DFT results

At the r²SCAN level, hexagonal GdPd2Al3 (space group P6/mmm) shows an abs. cross section per particle volume (small sphere in water, 400–700 nm) of 20 μm²/μm³ and an abs. cross section per particle volume (small sphere in water, 700–1350 nm) of 8.4 μm²/μm³.
At the r2SCAN+U level, MgMnGa2O6 (space group R3) shows a nearest-neighbour bond length d(Mn–O) of 1.91 Å, a nearest-neighbour bond length d(Ga–O) of 1.92 Å and a nearest-neighbour bond length d(Mg–O) of 2.00 Å.